alpha-Al2O3 in R-3c, C on Al's site next to Ca on Al's site, in its lowest form at each charge / HSE06 (remark: the supercell may bias an open shell's anisotropy; not checked against measurements) / lowest principal value of the elastic dipole (positive if it expands the crystal) (charge -1, Fermi level at the valence band top) 10.5 eV / middle principal value of the elastic dipole (positive if it expands the crystal) (charge -1, Fermi level at the valence band top) 24.0 eV / highest principal value of the elastic dipole (positive if it expands the crystal) (charge -1, Fermi level at the valence band top) 37.9 eV
MgZnO2 (Pmc2₁) with Ce replacing 3.12% of the Zn atoms, a dopant density of 6.6×10²⁰ cm⁻³, ordered alloy, periodic array of neutral dopants, at the undoped r2SCAN lattice, no spin-orbit coupling / LAK on r²SCAN geometries (remark: the same calculation in HSE06 missed its lab check) / optical effective mass along a (undoped host with as many electrons in rigid bands) 0.432 m_e / optical effective mass along b (undoped host with as many electrons in rigid bands) 0.449 m_e / optical effective mass along c (undoped host with as many electrons in rigid bands) 0.442 m_e
dissociation of adsorbed AlCl2 into adsorbed AlCl and Cl on Al/Co-terminated CoAl(110) with 5.5 preadsorbed P atoms per nm², 0.91 nm² cell / optB88-vdW//rev-vdW-DF2 (remark: this method puts whole depositions too far uphill; the program warned about an electronic state) / reaction energy (each species adsorbed separately) 0.89 eV
reaction SiH3Cl* → SiH3* + Cl* on Si-terminated tetragonal MoSi2(112) precovered with 1.8 C6H6 per nm², 1.65 nm² cell / optB88-vdW//rev-vdW-DF2 (remark: the same calculation in rev-vdW-DF2 missed its lab check on clean surfaces' barriers; an adsorbed state may be short-lived) / reverse activation barrier from the separately adsorbed products 1.52 eV
short-circuited Ag/KNbO3/Ag heterostructure (tetragonal P4mm film, all layers (001)-oriented), 17 cation planes thick, ending in NbO2, fcc Ag strained to fit the film, started as one domain, polarity named as it started / LDA on r²SCAN+rVV10 geometries (remark: not checked against measurements; the film split into two opposed domains, so its polarization and field are only means; sensitive to the k-mesh; carriers spilled into the film in r2SCAN+rVV10, so barriers and fields reflect a pinned band edge, not the interface; rough, as the potential in the film isn't linear) / out-of-plane electric field in the film (negative if it opposes the polarization) 0.1 MV/cm
Si in Fd-3m, Ga on Si's site at the perfect screw dislocation, Burgers vector 1/2⟨110⟩, line along ⟨110⟩, core structure: glide set, reconstructed with a double period, one defect per 15.4 Å of line / r2SCAN (remark: this method missed its lab check) / binding energy to the dislocation (positive if they attract, Fermi level 0.21 eV above the valence band) 0.24 eV / binding energy to the dislocation (positive if they attract, Fermi level 0.57 eV above the valence band) 0.24 eV
Bi substituted at the Ti position in non-crystalline TiSi, mean over sites / PBEsol on r²SCAN geometries (remark: not checked against measurements; a learned potential made the glass; some hops differ from the host atom's; sites were chosen for an easy hop of the host's atom) / binding energy to a neighbouring Ti vacancy (positive if they attract) 0.22 eV
Ru2Al3 in I4/mmm, Mo migration by the vacancy mechanism, on Al's site, paired with a vacancy of Al, rich limits set by the pure elements or spontaneous vacancies, ignoring other compounds / PBEsol on r²SCAN geometries (remark: the same calculation in r2SCAN missed its lab check; diffusion in real samples may be far faster) / activation energy of diffusion with equilibrium vacancies (Ru-rich) 2.84 eV / activation energy of diffusion with equilibrium vacancies (Al-rich) 3.96 eV
outward diffusion of H at the Ru(10-11) surface, 1.5 H atoms/nm², from its most stable site up to 2.15 Å deep to that on the surface, no tunneling / r²SCAN+rVV10 + harmonic transition-state theory on rescaled rev-vdW-DF2 geometries and vibrations (remark: the same calculation in rev-vdW-DF2 missed its lab check) / log10 of the rate constant in s⁻¹ (200 °C) 7.0 / log10 of the rate constant in s⁻¹ (300 °C) 8.1 / log10 of the rate constant in s⁻¹ (400 °C) 8.8
1,3-CHD on Mo(110) with 1.7 preadsorbed C6H6 per nm², 1.75 nm² cell, chd: 1,3-cyclohexadiene / RPBE//rev-vdW-DF2 (remark: the same calculation in rev-vdW-DF2 missed its lab check on clean surfaces) / adsorption energy (negative if bound) -0.58 eV
Al in Fm-3m, solute Cu on the (111) surface, unreconstructed, with the B step (close-packed, with a triangular microfacet), on the vicinal (332) surface with terraces 13.1 Å wide, one Cu per 8.5 Å of step, relative to Cu in place of a top-layer Al atom in the terrace's middle / RPBE on rescaled PBEsol geometries (remark: not checked against measurements) / site energy (in place of a step-edge Al atom) -0.18 eV / site energy (in place of a top-layer Al atom at the step's foot) 0.10 eV / site energy (attached to the step as an adatom, with the extra Al atom at the bulk's energy) 0.03 eV / site energy (as an adatom on the terrace, with the extra Al atom at the bulk's energy) 0.80 eV
SiH3Cl* dissociating to SiH3* + Cl* on Ni/Si-terminated NiSi(111) at 1.3 iPr-amd/nm², 1.54 nm² cell, iPr-amd: N,N'-diisopropylacetamidinate / harmonic transition-state theory on rev-vdW-DF2 (remark: this method missed its lab check on clean surfaces' barriers; an adsorbed state may be short-lived; only an estimate, as no saddle converged) / log10 of the forward rate constant in s⁻¹ (200 °C) 9.8 / log10 of the forward rate constant in s⁻¹ (300 °C) 10.1 / log10 of the forward rate constant in s⁻¹ (400 °C) 10.3
Ge dangling bond with two Ge and one Si back-bond near the SiO2/Si0.25Ge0.75(001) interface, the Si0.25Ge0.75 relaxed, 0.5 Å into the Si0.25Ge0.75 from interface 2, total charge 0, reaction: Ge• + H2O → Ge-OH + H / LC-ωPBE (remark: one path at one site in one model; the released atom ends up bonded, not free; an end point may not be fully relaxed; more than one step, with one saddle converged; not checked against measurements) / forward barrier 2.01 eV
interstitial H in a non-crystalline In-Ga-Zn mixed oxide (In:Ga:Zn = 1:2:1 by moles of metal) / HISS (remark: a learned potential made the glass; the activation energy is too high, to judge by measurements) / standard deviation over samples of the long-range migration barrier from the deepest site (charge +1) 0.13 eV
gas-phase dissociative electron attachment e⁻ + NbCl4(OtBu) → NbCl3(OtBu)⁻ + Cl / PBE0-D3(BJ)//ωB97X-D3(BJ) (remark: not checked against measurements) / thermochemical threshold energy at 0 K 1.43 eV
Ir(acac)(CO)2* → Ir(CH3C(O)CC(CH3)O)(CO)2* + H* on Ir(111) with 11.2 preadsorbed Al atoms per nm², 1.61 nm² cell, acac: acetylacetonate / r²SCAN+rVV10//rev-vdW-DF2 (remark: the same calculation in rev-vdW-DF2 missed its lab check on clean surfaces' barriers; the barrier may be far too high, as the path may not begin at the reactant's lowest pose; the surface itself rearranges; the search may have missed a lower arrangement of the layer; the barrier may be too low, as DFT didn't follow the whole path) / energy of the transition state relative to the gas-phase reactant -3.10 eV